[DFT-LDA] SnSi4C3Ge2 (space group P3m1), neutral Ge vacancy (3-fold site), 30-atom cell: density of states within about 0.4 eV of the Fermi level = 0.156 states/eV per atom
[WC] B2 CoFe (space group Pm-3m, No. 221), (110) slab, 8.0 Å slab: density of states within about 0.2 eV of the Fermi level = 0.683 states/eV per atom, spin polarisation near the Fermi level = -54.50 %, largest spin moment on one atom = 2.928 μB
[GGA-PBE] rhombohedral Sc2ZnGeO6 (space group R3, No. 146), F atom occupying an O lattice site (FO) (4-fold site), 4.17% F doping: net spin moment of the cell = 1 μB, largest spin moment on one atom = 0.135 μB
[WC] α-MoGe2, (100) slab, 9.5 Å slab (remark: doubtful: it includes the strain energy of another functional's geometry): surface energy = 2.00 J/m²
[GGA-PBE] monoclinic Na3Li3Cl4I2 (space group P2/m, No. 10), neutral Cl vacancy (VCl) (site 2 of 2), 24-atom simulation cell, with respect to the elemental phases (remark: doubtful: it includes the strain energy of another functional's geometry): formation energy = 4.50 eV
[PBE+D3(BJ)] monoclinic TaMoS4 (space group C2/m, No. 12), 2D form, 2-layer slab: density of states within about 0.2 eV of the Fermi level = 0.444 states/eV per atom
[DFT-LDA] L10 NiZn (space group P4/mmm), (110) surface, 7.7 Å film: work function = 4.37 eV
[GGA-PBEsol] orthorhombic Ti5NiBSi2 (space group Amm2, No. 38): density = 4.997 g/cm³, mean distance to the nearest neighbour = 2.377 Å, lattice constant a = 3.325 Å, lattice constant b = 11.27 Å, lattice constant c = 6.477 Å, mean distance from Ti to its 2 nearest neighbours = 2.453 Å
[GGA-PBEsol] monoclinic Pt2GeSi (space group P21/m, No. 11), (010) slab, 7.3 Å slab: density of states within about 0.2 eV of the Fermi level = 0.374 states/eV per atom
[GGA-PBEsol] rock-salt BaTe (space group Fm-3m, No. 225), (110) slab, 19.7 Å slab: mean distance to the nearest neighbour = 3.411 Å, distance between the film's outermost nuclei = 17.16 Å, shortest distance between two atoms = 3.344 Å
[GGA-PBEsol] tetragonal Mg2SnSiN4 (space group I-4, No. 82), (100) slab, 4.7 Å slab: mean distance to the nearest neighbour = 1.898 Å, distance between the film's outermost nuclei = 2.517 Å, shortest distance between two atoms = 1.748 Å
[GGA-PBE] tetragonal MgZnAl4O8 (space group I-4m2, No. 119), Ge atom occupying an Al lattice site (GeAl), 1-in-8 replacement (remark: doubtful): net spin moment of the cell = 0.000 μB, largest spin moment on one atom = 0.000 μB